DFT results

H2O2ScY (space group I-42d, tetragonal), temperature: 300 by r²SCAN => c-axis phonon thermal conductivity κph at room temperature (Boltzmann transport equation, r²SCAN meta-GGA) 12.38 W/(m K)
Ba2BiO (space group Fd-3m, cubic) by r2SCAN+rVV10 => bulk modulus 44 GPa
B4NZr3 (space group R-3m, rhombohedral), (01-15) surface plane by r²SCAN => electron work function 3.4 eV
BiCs2LiO3 (space group P2_1/m, monoclinic), temperature: 300 by Boltzmann equation in PET-MAD, on a structure that the potential relaxed and DFT didn't => mode-averaged relative phonon linewidth ⟨Γ/ω⟩ (MLFF + BTE, 300 K) 10.40 %
Ba5Pd4Cu4 (space group Immm) by r2SCAN+rVV10 => formation energy -0.3 eV atom⁻¹
O2SnZn (space group Pnnm, orthorhombic) by r2SCAN+rVV10 => V/N 16 Å3/atom
MgO9V4 (space group P4/n, tetragonal) by r2SCAN+U => lowest optical phonon frequency ω_opt(Γ) 64 cm-1
Li2O9Ti4 (space group P2_1/m, monoclinic) by HSE06 => V/N 11 Å3/atom